Calculated properties

Within RPBE//r2SCAN+rVV10, the etch step (*O)SiF3 + HF(g) + NH3(g) → *OH + NH3(g) + SiF4(g) (HF breaking the last Si-O back bond, with NH3 as the proton's relay; once the site has reacted with 2 HF) on α-quartz SiO2(10-10) surface with 7.6 vicinal Si-OH groups per nm² (periodic slab with a lateral area of 1.31 nm²) (remark: r2SCAN+rVV10 missed its lab check on barriers; a higher saddle may lie on the way; a proton is already shared or passed in the adsorbed state) is found to have an activation energy from the adsorbed state of 1.48 eV.
Within HSE06-D3(BJ)//r2SCAN+rVV10 with a ωB97M-V cluster correction, the etch step (*Ge)(*GeH)GeCl2 + HCl(g) → (*Ge)GeCl3 + *GeH2 (HCl breaking the Ge-Ge chain bond; once the site has reacted with 1 HCl) on Ge(110) surface with each topmost Ge atom bonded to one H atom (periodic slab with a lateral area of 1.36 nm²) (remark: r2SCAN+rVV10 missed its lab check on barriers; a higher saddle may lie on the way; other bonds change too; the saddle covers only a later part of the step) is found to have an activation energy from the adsorbed state of 1.85 eV and a TS energy relative to isolated reactants of 1.58 eV.
Within HSE06-D3(BJ)//r2SCAN+rVV10, the etch step (*Si)GeH2Cl + H2O(g) → *SiH + GeH2Cl(OH)(g) (H2O breaking the last Ge-Si back bond) on Si(111) surface with each topmost Si atom bonded to one H atom (periodic slab with a lateral area of 1.15 nm²) (remark: r2SCAN+rVV10 missed its lab check on barriers; a lower path may exist) is found to have an activation energy from the adsorbed state of 1.85 eV, a TS energy relative to isolated reactants of 1.62 eV and an energy barrier for the back reaction from the adsorbed product complex of 1.40 eV.
The etch step (*N)2(*NH)SiH + HF(g) + H2O(g) → (*N)2(*NH)SiF + H2(g) + H2O(g) (HF replacing H, with H2O as the proton's relay) on β-Si3N4(0001) slab capped with 6.0 NH2/nm² and 6.0 NH/nm² (periodic slab with a lateral area of 1.50 nm²) was studied in HSE06-D3(BJ)//r2SCAN+rVV10 (remark: r2SCAN+rVV10 missed its lab check on barriers; a higher saddle may lie on the way), where its activation energy from the adsorbed state equals 2.18 eV.